1. orthorhombic ordered Sn₀.₅Ge₀.₅O₂ [Cmmm, orthorhombic]: HSE06 unit cell dimension a 6.423 Å, lattice constant b 6.540 Å, lattice constant c 3.036 Å, mass per unit volume 6.648 g/cc, mean nearest-neighbour distance 1.919 Å, mean interatomic distance between tin and its 6 nearest neighbouring atoms 2.040 Å